Simulation summary

r²SCAN+SOC run on PtIrSi2 [Pmn21] (remark: doubtful: it includes the strain energy of another functional's geometry) finished: E_form = -0.7 eV/atom
PET-MAD-S 1.6 (machine-learned potential) run on TiSi4C5 [I-4m2] finished: elastic tensor component C44 = 125.9 GPa, Poisson's ratio νH in the Hill approximation = 0.248, polycrystalline longitudinal elastic wave velocity vl = 10.40 km/s, shear sound speed (polycrystalline) = 6.019 km/s, Debye temperature from elastic constants = 897.6 K
PBE+D3(BJ) run on orthorhombic strontium tin oxide [Pnma] finished: electron band mass = 0.37 m_0
WC run on TiNbSr2O6 [P4/mmm], at 6 GPa finished: D(E) averaged from about 0.2 eV below to about 0.2 eV above EF = 0.179 states/eV per atom
DFT-PBEsol run on L12 FeNi3 [Pm-3m] finished: bulk modulus B0 = 223 GPa
PBE+D4 run on 2H-copper(I) gallium oxide (remark: doubtful: it includes the strain energy of another functional's geometry) finished: E_form = -1.3 eV/atom
DFT-PBE run on Ga3SbAs2 [P3m1] finished: density = 5.157 g/cm3, mean nearest-neighbour distance = 2.518 angstrom, a = 4.178 angstrom, unit-cell parameter c = 10.24 angstrom, average of the 4 shortest interatomic distances from the Sb site = 2.630 angstrom
DFT-PBEsol run on KRbAs2F12 [P-1], -1.6% biaxial strain in the (001) plane finished: average volume per atom = 15 Å³/atom
DFT-PBEsol run on In6Sb5N [P31m], -3.6% biaxial strain in the (0001) plane, other dimensions held finished: D(E) averaged from about 0.4 eV below to about 0.4 eV above EF = 0.121 states/eV per atom, E_strained − E_unstrained = 32.63 meV atom⁻¹, half-trace of the in-plane stress tensor (compression negative) = -5.087 GPa
GFN1-xTB (tight binding) run on SiSn [Pmma] finished: lowest zone-centre optic mode frequency (negative when imaginary) = 18.08 cm⁻¹
PET-OMat-S+D3(BJ) (machine-learned potential) run on AlGaPSb [R3m] finished: lowest zone-centre optic mode frequency (negative when imaginary) = 62.73 cm⁻¹
DFT-PBEsol run on zinc blende carborundum, -1% uniaxial strain along [001] finished: lowest zone-centre optic mode frequency (negative when imaginary) = 804.9 cm⁻¹